Simulation summary

Formula  System  Theory  Remark  Core-level As 3d binding-energy shift (relative to the perfect crystal) [eV]
zinc-blende AsGa  (Si_As–V_Ga) defect complex, charge -2, atom: As with 3 Ga at 2.42 to 2.45 Å, 2.2 Å from the defect  PBEsol ΔSCF on r2SCAN geometries  such values missed their lab check; one k-point can split like atoms by about 0.3 eV  -1.00